crystal & symmetry & theory & remark & result \\
\hline
K2AgCl2F2 & Cmce & r2SCAN shifted to the HSE06 gap & - & long-wavelength refractive index 1.88; ε∞ 3.55; optical constant n at 589 nm 2.38; double refraction at long wavelengths 0.072; optical birefringence at 589 nm 0.528; photon energy at which the direct absorption coefficient reaches 1 μm⁻¹ 2.21 eV \\
La2Zn3InAl4 & P-4m2 & r2SCAN & metallic, and in good metals electrons carry most of the heat & electronic thermal conductivity LσT at 300 K (Wiedemann–Franz) 40 W/(m K); Pugh's ductility index (B/G) 1.46; longitudinal wave speed cL 5.07 km/s; speed of sound (transverse waves) 3.03 km/s; vm 3.36 km/s; Debye temperature θD 364 K; glass limit of κ_lat 0.82 W/(m K) \\